Simulation summary

r2SCAN (CP2K, on a learned potential's structure, mesh ang: 28, transmission mesh ang: 130) gives the Σ3(112) grain boundary of tungsten with solute Si in interstice 1 a specific GB resistivity γ of 1.844 fΩ m².
r2SCAN (VASP, on a learned potential's structure) gives B hopping along Si⁰-Si³⁺-S(for O) at a Si(110)/SiO2 interface, model B (entry 1: Si-Si 2.43 Å, Si-O-Si 123°) at -3.0% strain with charge +1 an E_final − E_initial for the jump of 1.06 eV.
HSE06+SOC gives the carbon dopant replacing germanium at film site 1, next to 3 Ge and 1 Si atoms, in sample 17 of an amorphous Ti0.50(Si,Ge)0.50 contact to Si0.5Ge0.5 an energy change on segregation from the bulk of 0.28 eV and an electron SBH shift of -0.140 eV.
the mean of r2SCAN and BEEF-vdW predicts that oxygen on Re(0001) at +1% strain has an O adsorption energy at 1/4 ML coverage of -3.63 eV and an energy of surface–subsurface layer interchange in the presence of chemisorbed O of 0.00 eV atom⁻¹.
the mean of r2SCAN and BEEF-vdW predicts that oxygen adsorbed on Zr(0001) after dosing 30 L O2 at 400 K (remark: a bulk oxide is more stable) has an incremental adsorption energy per atom for the last O atoms of -4.82 eV and an average adsorption energy per O atom of -5.74 eV.
HSE06 (VASP, on a learned potential's structure, mesh: 2) predicts that Si hopping along O-Si⁴⁺-O at a Si(110)/SiO2 interface, model D (around 25: Si-O-Si 141° and 127°) at -0.1% strain has an E_final − E_initial for the jump of 0.850 eV.
r2SCAN (VASP, on a learned potential's structure, cutoff ev: 450, mesh ang: 32) gives a Σ = 9 (221) CSL boundary in copper with the atom at the expanded site replaced by sulfur a grain boundary segregation energy per defect of -0.42 eV.
r2SCAN meta-GGA gives a Σ5 twist (100) grain boundary in Cu with its roomy atom taken out and its tight atom taken out a grain boundary segregation energy per defect of -0.512 eV, a grain boundary energy of 1.49 J/m², an excess volume of 0.635 Å and a specific GB resistivity γ of 0.223 fΩ m².
a tunnelling model on HSE06+SOC predicts that P for Si in plane 5 (site 8, with 4 Si as neighbours) at a contact of amorphous Ti0.50Si0.50 on Si, wide sample 1 has a log₁₀(ρ_c in Ω·cm²) of -9.48.
HSE06 (CP2K, on a learned potential's structure) gives Ge hopping along Si¹⁺-Si²⁺-O at a Si(110)/SiO2 interface, model C (entry 38: Si-Si 2.36 Å, Si-O-Si 139°) a migration energy of 0 eV.
RPA (VASP, free layers: 2, layers: 4) predicts that chemisorbed O on 1 ML V/Mo(110) has an O adsorption energy at 1/4 ML coverage of -5.20 eV.
r2SCAN (our DFT code, on a learned potential's structure, mesh ang: 32) predicts that a Σ13(510) grain boundary in Cu with C in hole 1 and O for its roomy atom and its tight atom taken out has a grain boundary segregation energy per defect of -0.86 eV.
HSE06+SOC gives the B-doped a-Ti0.50(Si,Ge)0.50/Si0.5Ge0.5 interface (sample 4, dopant on Si site 2 in layer 2, coordination 1 Ti + 1 Ge + 3 Si) an energy change on segregation from the bulk of -0.93 eV and an electron SBH shift of 0.096 eV.
BEEF-vdW (Quantum ESPRESSO, free layers: 2, k points: 12, layers: 4) predicts that an oxygen adlayer on an Ir(111) slab strained by +0.5% has a ΔE_ads(O, 1/2 → 1 ML) of -0.4 eV.
HSE06 (VASP, unrelaxed, spin: True) gives the Ga-on-Si defect in atomic layer 5 (site 3, next to 4 Si atoms) of the Si/amorphous Ti0.50Si0.50 junction, wide sample 3 an energy change on segregation from the bulk of -0.98 eV and an electron SBH shift of 0.447 eV.
PET-MAD (a learned potential) predicts that a Σ11(113) grain boundary in Rh with H in hole 1 and H in hole 2 has a grain boundary segregation energy per defect of -0.13 eV, a grain boundary energy of 0.0700 J/m² and an excess volume of 0.422 Å.